Computed values

At the anisotropic Eliashberg theory in PBEsol level, hexagonal Ga2Rh3Sr [P6/mmm, no. 191] shows a Tc obtained by solving the anisotropic Eliashberg equations of 4.8 K.
At the hybrid DFT (HSE06) level, Rb2NiP2 [Cmcm] shows a calculated VBM–CBM gap of 1.9 eV.
At the DFT (r2SCAN) level, trigonal Ba2Bi3KO9 [P-3m1, no. 164] shows a lowest principal plasma energy of 3.56 eV, a flat-surface solar absorptance of 50 %, a plasmonic quality factor −ε1/ε2 at 633 nm of 0.00, a reflectance at 633 nm of 1 %, a luminous transmittance in daylight (10 nm film) of 90 % and a ΔR between polarizations at 633 nm of 1 points.
According to DFT (r2SCAN), trigonal Li2N2Nb [P-3m1, no. 164] has a ρ of 4.82 g/cm^3, a cohesive energy of 4.80 eV atom⁻¹ and a density of states at the Fermi energy of 0.30 per eV per atom.
According to r²SCAN+rVV10, monoclinic Cl3FGe2 [Cm, no. 8] has an atomic volume of 26 Å³ per atom.
According to DFT (r2SCAN), orthorhombic F4LuRb [Cmcm, no. 63] has an atomic volume of 20 Å³ per atom.
According to DFT (r2SCAN), monoclinic HgNa2O4Ti [P2/c, no. 13] has a G of 45 GPa and a tensile modulus of 113 GPa.
According to r²SCAN+rVV10, orthorhombic NaP2RbZn2 [Pmma, no. 51] (remark: without LO-TO splitting) has a highest Γ-point phonon frequency of 363 cm-1.
According to DFT-PBE, tetragonal Al8Cu4Zr [I4/mmm, no. 139] has a total magnetic moment per atom of 0.0 μB/atom.
According to DFT (r2SCAN), orthorhombic Be2F6LiNa [Pbca, no. 61] has an atomic volume of 10 Å³ per atom.
At the hybrid DFT (HSE06) level, Cs2VSbO6 [P21/m] shows a calculated lowest direct bandgap of 4.44 eV.
At the PBEsol, quasi-harmonic to first order level, CrB-type AlHf [Cmcm, no. 63] shows a mean linear thermal expansivity at 300 K calculated with the PBEsol functional of 8.4 10⁻⁶/K, an average αL (PBEsol, 300–1000 K) of 9.0 10⁻⁶/K, a PBEsol Grüneisen parameter γ at 300 K of 1.47 and an αV BT (300 K, PBEsol) of 3.05 MPa/K.
At the DFT (r2SCAN) level, tetragonal zinc germanate [P4_122, no. 91] (remark: or more) shows a highest hole effective mass in any crystal direction of 50 mₑ.
According to derived from perturbation theory for the dielectric response (r²SCAN), monoclinic InLiPb2S4 [C2/m, no. 12] has a maximum refractive index n over all polarization directions of 3.13 and an average In BEC of 4.37 e.
At the linear response in PBEsol level, orthorhombic AgSe2 [Pnnm, no. 58] shows an electron-phonon coupling constant λ of 0.59.
At the r²SCAN+rVV10, at 0 K, by one route level, monoclinic FH5O2 [P2_1, no. 4] shows a Ps of 39.4 μC cm⁻².